Calculated properties

DFT (r2SCAN) predicts that orthorhombic GaIn4P2As3 (Imm2, No. 44) (remark: without LO-TO splitting) has an ω_max(Γ) of 329 cm-1.